DFT results

| Formula | Symmetry | System | Method | Remark | Result |
|---|---|---|---|---|---|
| As3InRh4Sr2 | P-4m2, No. 115 | neutral Vac_Rh center (site 2 of 3), 30-atom simulation cell, with respect to the elemental phases | HSE | doubtful: it includes the strain energy of another functional's geometry | energy of formation 1.7 eV |
| Heusler InMgNi2 | - | Sn_Mg center, 1 of 8 replaced | LDA | doubtful: it includes the strain energy of another functional's geometry | energy of substitution 0.3 eV |
| ordered Cd0.125Zn0.875S0.875Se0.125 | Pm, No. 6 | neutral H_i center, 32 atoms per supercell | EV93 | - | theoretical largest spacing between adjacent energy levels near the Fermi level 1.634 eV; theoretical energy gap between occupied and unoccupied states 0.000 eV |
| AuLa2Sb4 | P-4m2, No. 115 | neutral Vac_Au center, 28 atoms per supercell | r²SCAN | - | density of states N(E) averaged over approximately EF ± 0.4 eV 0.437 states/eV per atom |
| In2BP3 | I-4m2 | Zn substituting for In, 1 in 10 | WC | doubtful | total magnetization of the cell 0.000 μ_B; max. atomic spin moment ms 0.000 μ_B |
| CaScAu4Al2 | R-3m | neutral Au vacancy (10-fold site), 32-atom cell | rev-vdW-DF2 | - | density of states N(E) averaged over approximately EF ± 0.4 eV 0.426 states/eV per atom |
| AlMg2Zn2(100) | P4/mbm, No. 127 | 16.5 Å thin film | HSE | - | theoretical bandgap energy 0.0 eV |
| P2RhRuSr(100) | I-4m2, No. 119 | 5.9 Å thin film | r2SCAN+SOC | - | density of states N(E) averaged over approximately EF ± 0.2 eV 0.668 states/eV per atom |
| S3Sc6Se2(010) | C2/m, No. 12 | 16.4 Å thin film | PET-MAD-S 1.6 (machine-learned potential) | - | surface energy per unit area 1.1 J m⁻² |
| Al5Ca2Ga2 | P4/mmm, No. 123 | - | LDA | - | density of states N(E) averaged over approximately EF ± 0.4 eV 0.320 states/eV per atom |
| SrAuO2 | R-3m | - | HSE | - | density of states N(E) averaged over approximately EF ± 0.4 eV 1.069 states/eV per atom |
| AlAuCuMn(110) | F-43m, No. 216 | 6.5 Å thin film | LDA | - | density of states N(E) averaged over approximately EF ± 0.2 eV 0.454 states/eV per atom; max. atomic spin moment ms 3.908 μ_B |
| Ag12Zn3Al | P4/mmm | neutral Zn vacancy (site 2 of 2), 32-atom cell | vdW-DF3-opt2 | - | density of states N(E) averaged over approximately EF ± 0.4 eV 0.296 states/eV per atom |
| O5Ta2 | Pmmn, No. 59 | Cr_Ta center, with 6.25% chromium | mTASK | - | total magnetization of the cell 1.014 μ_B; max. atomic spin moment ms 1.516 μ_B |
| FeScZr2 | - | (001) thin film, ~8 Å thick, indexed on the ordered crystal's axes | GGA-PBEsol | - | work function Φ 3.8 eV |
| Co4NiPt4Cu | Cm | - | GGA-PBEsol | - | density of states N(E) averaged over approximately EF ± 0.4 eV 1.082 states/eV per atom; spin polarization near the Fermi level -53.99 %; max. atomic spin moment ms 1.916 μ_B; ΔH_mix relative to Co4Ni5Cu (Cm) and Co4Pt5Cu (Cm) -12.63 meV per atom |